compound  method  remark  result
single H atom trapped in an O vacancy in low-density amorphous InGaZnO4 (5.24 g cm⁻³)  HSE06 (relaxed in HSE06)  a learned potential made the glass; not checked against measurements  site-to-site spread (SD) of the lowest single-jump barrier, metal-site H to OH, q = +1 0.28 eV; standard deviation over sites of the lowest single-hop migration barrier for H moving between metal atoms, charge state +1 0.72 eV
O vacancy occupied by a single H atom in amorphous In-Ga-Zn-O (In:Ga:Zn = 10:1:1)  HISS  a learned potential made the glass; not checked against measurements; in r2SCAN it would probably ionise first at some sites  site-to-site spread (SD) of the lowest single-jump barrier, metal-site H to OH, q = +1 0.33 eV; standard deviation over sites of the lowest single-hop migration barrier for H moving between metal atoms, charge state +1 0.53 eV
V_O+2H complex in a-InZnO (In:Zn = 1:3)  HSE06 (relaxed in HSE06)  a learned potential made the glass; not checked against measurements; in r2SCAN it would probably ionise first at some sites; a larger cell would probably lower r2SCAN's barrier at most sites  standard deviation across sites of the lowest single-step barrier for H2 formation from two metal-bound H atoms in charge state 0 0.41 eV
interstitial hydrogen in amorphous indium gallium zinc oxide (In:Ga:Zn = 5:1:6)  HISS  a learned potential made the glass; not checked against measurements  σ of the lowest one-hop proton barrier to another O over sites, charge +1 0.29 eV